First-principles data

When the (101) surface plane of Zr₃P (P4₂/n) is calculated with DFT-r2SCAN, the vacuum work function is 3.5 eV. We ran r2SCAN+rVV10 on TlAgTe (Pnma) and found that its crystal density is 8.79 g/cc, its signed distance to the hull of all other phases (positive above) is -11 meV/atom and its E_coh per atom is 2.92 eV/atom. We ran DFT-r2SCAN on the (112̄) surface plane of La₁₃Ga₂ (P1̄) and found that its vacuum work function is 3.1 eV. When Sr₃Cu₂₀Sb₁₁ (F4̄3m) is calculated with DFT-r2SCAN, the net spin moment is 0.0 Bohr magnetons per atom. When the (101) surface of Cu2GaBSe4 (I-4) is calculated with DFT-r2SCAN, the surface energy is 0.4 J/m2. When Cu2MnSe4 (Imma) is calculated with DFT-r2SCAN, the rigidity modulus is 20 GPa and the Young's modulus (Y) is 56 GPa. When WGeAs (C2/m) is calculated with DFT (LDA), the crystal density is 11.28 g/cc, the signed distance to the hull of all other phases (positive above) is -6 meV/atom and the total density of states (TDOS) at EF is 0.12 per eV per atom. We ran the study of adsorption in HSE06+D4 (starting from r2SCAN's structures) on the (001) surface plane of Cu₃₁Ag₉ (P1) and found that its adsorption energy of sulfur from HSE06 with the D4 dispersion correction is -1.50 eV.